Calculated properties

Calculations on monoclinic C11H13BrN2O in P21, #4 with r2SCAN+rVV10 yield a quadrupole coupling size (Br) of 548 MHz and a highest NQR line (Br) of 274 MHz. Calculations on rhombohedral AlGaCu6Sr2 in R-3m, #166 with r2SCAN yield a reflectance (450 nm) of 53 %, a reflectance (550 nm) of 69 %, a reflectance (633 nm) of 72 % and a reflectance (650 nm) of 72 %. With r2SCAN, we obtain for tetragonal Zn4Ag2Y in I4/mmm, #139 an interband ε2 (3 eV) of 16 and an interband ε2 (5 eV) of 5.3. Calculations on LiZnAsS4 in I-4 with r2SCAN yield a mean electron mass of 1.20 m_e.